Calculated properties

Task: estimate the DD-PBE0 result for a-In-Mg-O (In:Mg = 5:1) containing an H_i defect (remark: a learned potential made the glass; not checked against measurements; some of its traps are shallow in r2SCAN, and may ionise in a larger cell).
Answer: standard deviation over sites of the energy as a hydroxyl beside two trapped electrons less that as a hydride (charge -1) 0.49 eV